DFT results

bare Cu(111), etch step CH3F(g) → CH3 (on 3 Cu) + F (on 3 Cu) (CH3F breaking its C-F bond), 0.88 nm² cell by r2SCAN+rVV10 => fluorine-carbon distance in the transition-state geometry, for the bond that breaks 1.99 Å, ω_imag at the TS, lower bound on its absolute value 499 cm-1
bare bixbyite In2O3(111), etch step CH3F(g) → CH3 (on 1 O) + F (on 2 In) (CH3F breaking its C-F bond), 1.78 nm² cell by r2SCAN+rVV10 => fluorine–carbon separation in the transition state for the bond that breaks 2.05 Å, lower bound on the wavenumber of the unstable (imaginary) mode at the TS 544 cm-1